Os_Ga in gallium(III) arsenide (GaAs) (charge 0, spin 1/2, about C3v symmetry, nucleus: As with 1 Os at 2.38 Å and 3 Ga at 2.46 to 2.49 Å, 2.38 Å from the atom with the most spin, mean of 3 alike) was studied in PBEsol on HSE06 geometries (remark: sensitive to the k-mesh), where its quadrupole coupling eQVzz/h of ⁷⁵As equals -22.6 MHz and its net spin on the atom (in its Voronoi cell) equals 0.027 electrons.